Simulation summary

Experimentally, unstrained SiO2 (quartz, P3121) has a band gap of 9.0 eV (approximate). According to GGA-PBEsol, coesite (silicon(IV) oxide) in C2/c, no. 15 (uniaxial strain ∥ [001]: -0.8%) (remark: doubtful: a label or description may not fit the structure that was computed) has a calculated energy gap of 5.58 eV.

According to HSE06+D3(BJ), oxygen in P42/mnm, no. 136 (at p = 4 GPa) has a calculated energy gap of 2.75 eV.

At the HSE06 level, NiCuAl in Imma, no. 74 (at p = 4.5 GPa) shows a calculated energy gap of 0.00 eV.

At the HSE06+D3(BJ) level, Zr2SnSSe5 in Cm, no. 8 (-0.8% (001) biaxial strain) shows a calculated energy gap of 0.66 eV.

At the PBEsol+DMFT level, FeCoZn in P3m1 shows a calculated energy gap of 0.00 eV.

According to r2SCAN+D3(BJ)-ATM, C15H10O2 in P-1, no. 2 (at p = 1 GPa) has a calculated energy gap of 1.81 eV.

Experiment gives unstrained CdSe (hexagonal, P63mc) a band gap of 1.8 eV. At the PBEsol+D3(BJ) level, wurtzite CdSe in P63mc (+4.5% shear strain between [11-20] and [0001]) shows a calculated energy gap of 0.71 eV.

Measurements on unstrained AsSe (amorphous) find an optical gap of 1.55 eV (298 K, photon energy where absorption coefficient is about 8 cm-1, optical transmission). At the LDA level, arsenic monoselenide in P21/c, no. 14 (uniaxial strain ∥ [010]: +2%) shows a calculated energy gap of 1.03 eV.

At the HSE06 level, zinc metasilicate in R3c, no. 161 shows a calculated energy gap of 5.79 eV.

According to GGA-PBEsol, CuCoAl in P-62m, no. 189 (lattice parameters set to TiCoAl values) has a calculated energy gap of 0.00 eV.

At the HSE06 level, Mg2Sc6O in Fm-3m, no. 225 (-1.2% (001) biaxial strain) shows a calculated energy gap of 0.00 eV.

In the lab, Ni2Si (Pnma) shows a band gap of 0 eV (metallic, no gap). According to HSE06, dinickel silicide in Fm-3m, no. 225 has a calculated energy gap of 0.00 eV.

When unstrained MgSe (zinc blende, F-43m) is measured, the band gap is 4.05 eV (300 K). According to GGA-PBEsol, zinc-blende MgSe in F-43m (+2.25% shear strain between [001] and [110]) has a calculated energy gap of 2.45 eV.

At the WC level, Ti3Mo4 in I4/mmm, no. 139 shows a calculated energy gap of 0.00 eV.

According to TPSS, Pb3SnS4 in Cmmm (at 3 GPa) has a calculated energy gap of 0.00 eV.

According to DD-r2SCANH, lanthanum orthoarsenate in I41/amd, no. 141 has a calculated energy gap of 7.48 eV.

At the HSE06 level, CsCuAs in C2/m, no. 12 shows a calculated energy gap of 0.00 eV.

According to GGA-PBEsol, Hg5S2Te3 in I-4m2, no. 119 (+2.25% [001]/[110] shear strain) has a calculated energy gap of 0.00 eV.

According to HSE06, CrFCl2 in Immm, no. 71 (+1% (001) biaxial strain) has a calculated energy gap of 3.33 eV.

According to DSH, Sc2Ge2O7 in P43212 has a calculated energy gap of 7.42 eV.

According to HSE06, Li2Ta2SeTe3 in P3m1, no. 156 has a calculated energy gap of 0.92 eV.

At the GW (G0W0 from r2SCAN) level, Ag2AlGaSSe3 in P1, no. 1 shows a calculated energy gap of 2.20 eV.

According to GGA-PBEsol, MnPt3Pd in Imm2, no. 44 (remark: not the ground state) has a calculated energy gap of 0.00 eV.

At the HSE12s level, magnesium boronitride in P4/mmm, no. 123 (+2% (001) biaxial strain) shows a calculated energy gap of 1.16 eV.

At the r²SCAN level, NaTiPO5 in C2/c, no. 15 shows a calculated energy gap of 3.39 eV.

At the HSE06 level, Li2YLuS4 in I-4m2, no. 119 shows a calculated energy gap of 2.95 eV.

At the HSE06 level, Ca5P8 in C2/m, no. 12 (+1% (001) biaxial strain) shows a calculated energy gap of 1.95 eV.

At the HSE06 level, Fe2Rh8Zn2SnPb3 in I4/mmm, no. 139 (uniaxial strain ∥ [001]: +0.8%) shows a calculated energy gap of 0.00 eV.

According to GGA-PBEsol, Zn2SbTi3O8 in R-3m, no. 166 (lattice parameters set to Zn2SbNi3O8 values) has a calculated energy gap of 0.00 eV.

According to GGA-PBEsol, FeAlSe3 in Cmc21, no. 36 has a calculated energy gap of 0.00 eV.

At the r²SCAN level, HfMnC in P-62m, no. 189 (-0.8% (0001) biaxial strain) shows a calculated energy gap of 0.00 eV.

At the HSE06 level, Ga3BN3Sb in Cm, no. 8 (at p = 9 GPa) shows a calculated energy gap of 0.00 eV.